Crystal & Symmetry & Functional & Result \\
\hline
monoclinic CaMg$_2$AsP & P2$_1$/c, monoclinic & r²SCAN & calculated density 2.89 g/cc; formation energy with respect to competing phases 3 meV/atom; E$_{coh}$ 3.50 eV per atom \\
tetragonal CaBe$_2$N$_2$ & I4/mcm, tetragonal & r2SCANh & magnetization M 0.00 μ_B/atom \\
tetragonal Ti$_2$VCN$_2$ & I4/mmm, tetragonal & r²SCAN & modulus of rigidity (G) 208 GPa; elastic modulus 500 GPa \\
tetragonal Pt$_2$CuGa & I4/mmm, tetragonal & r²SCAN & modulus of rigidity (G) 68 GPa; elastic modulus 184 GPa \\